- Ti3Mn3InSb (space group Amm2), +2.4% biaxial strain in the (001) plane, other dimensions held: AM05 (remark: doubtful) net moment 0.6 μB/atom